Computed values

With r2SCAN meta-GGA, we obtain for In2CrSiO8 (Amm2) a total magnetic moment per atom of 0.00 μB/atom. With r2SCAN meta-GGA, we obtain for LaRh3B2 (20-1) (C2/m) a surface energy γ of 1.31 J m⁻². Calculations on VAlB4 (P6/mmm) with r2SCAN meta-GGA yield a ΔH_f of -0.38 eV per atom. Calculations on LiPN2 (I-42d) with HSE06 hybrid DFT yield a B (HSE06) of 148 GPa, an elastic shear modulus μ at the HSE06 level of 109 GPa and a Young's modulus calculated with HSE06 of 262 GPa. Calculations on (HF)3(H2S)(NH2F) with PySCF (B3LYP-D4) yield a per-molecule binding energy E_bind/N of 32.7 kJ mol⁻¹, a nonadditive fraction of the interaction energy of 33.7 % and a largest increase in H–F bond length of 11.2 pm. Calculations on CsCl-type ZrOs with GGA-PBE yield a ρ of 13.22 g/cm3, a ΔE vs. competing phases of -168 meV/atom, a cohesive energy E_c of 7.85 eV per atom and a DOS at E_F of 0.21 per eV per atom. With r2SCAN+rVV10, we obtain for MgSnI4 (P-3m1) a calculated band gap E_g of 2.30 eV. With GGA-PBEsol, we obtain for Ti2VB2C2 (R3m) a ΔH_f of -0.87 eV per atom. With r2SCAN+rVV10, we obtain for Ta2HgC (P63/mmc) a ρ of 15.65 g/cm3, a ΔE vs. competing phases of 108 meV/atom, a cohesive energy E_c of 6.71 eV per atom and a DOS at E_F of 0.30 per eV per atom. Calculations on Co11Ni12B6 (Fm-3m) with r2SCAN meta-GGA yield a ρ of 8.49 g/cm3, a ΔE vs. competing phases of 52 meV/atom, a cohesive energy E_c of 5.13 eV per atom and a DOS at E_F of 0.77 per eV per atom. With our DFT code (PBE), we obtain for Pd3Zn/Rh(111), 285 °C a min. ΔE_ex with the 2nd layer of 0.37 eV, an adsorption energy per adsorbed CO of -1.60 eV, a CO–metal stretching vibration frequency in the atop geometry of 435 1/cm and a C–O stretch frequency of on-top CO of 2055 1/cm. With r2SCAN meta-GGA, we obtain for BaSrO2 (R-3m) a V/N of 19.2 Å^3/atom.